When the (11-20) surface plane of rhombohedral Mg$_{3}$Rh$_{3}$Bi in R-3m is calculated with r²SCAN, the surface energy σ is 1.12 J/m^2.
When the (001) surface plane of orthorhombic BaNiH$_{4}$ in Cmcm (no spin) is calculated with r²SCAN (remark: perhaps lowered by a distortion), the surface energy σ is 0.42 J/m^2.